First-principles data

With PW91, we obtain for hexagonal VScPSb (P6_3mc) (under 20 GPa pressure) (remark: doubtful) a mean density of states in a window of roughly ±0.2 eV centred on E_F of 0.244 states/eV per atom.

With DFT (PBEsol), we obtain for InGa2N2Sb (Imm2) (+2% biaxial strain in the (001) plane, other dimensions held) a mean density of states in a window of roughly ±0.2 eV centred on E_F of 0.200 states/eV per atom and a mean in-plane stress (negative in compression) of 3.674 GPa.